Simulation summary

In5P4Sb (space group Cm) was studied in r²SCAN, where its CBM effective mass equals 0.05 m_0.

Within r²SCAN, GeSSe7Sn3 (space group Cm) is found to have a CBM effective mass of 0.43 m_0.

Mo3S2Se8W2 (space group Cm) was studied in rVV10 (remark: doubtful), where its CBM effective mass equals 0.67 m_0.

Cl4Pt2STe (space group P1) was studied in vdW-DF2 (remark: doubtful), where its CBM effective mass equals 1.12 m_0.

Within r²SCAN, lanthanum orthoantimonate (LaSbO4) (space group C2/c) is found to have a CBM effective mass of 0.46 m_0.

Within HISS, HfMgO6Y2 (space group P21/c) is found to have a CBM effective mass of 1.18 m_0.

Within GGA-PBEsol, SSeTe2Zn4 (space group Amm2) is found to have a CBM effective mass of 0.11 m_0.

Within r2SCAN+rVV10, CaS5Sn2 (space group Pmmn) is found to have a CBM effective mass of 0.32 m_0.

Within HSE, ZrGeO4 (space group P4/nbm) is found to have a CBM effective mass of 1.12 m_0.

BeHg3S4 (space group I-42m) was studied in N12, where its CBM effective mass equals 0.10 m_0.

Within HSE, Br3ClMgRb2 (space group Immm) is found to have a CBM effective mass of 0.36 m_0.

nickel metasilicate (NiSiO3) (space group C2/c) was studied in r²SCAN (remark: doubtful), where its CBM effective mass equals 8.37 m_0.